Calculated properties

Calculations on a (101) slab of Bi1 Rh2 Zr1 (No. 139) with DFT-PBEsol yield a surface energy per unit area of 1.2 J/m².
Calculations on Zn4GeS6 (Cc) with DFT-HSE06 yield a magnetic moment of 0.0 μB/atom.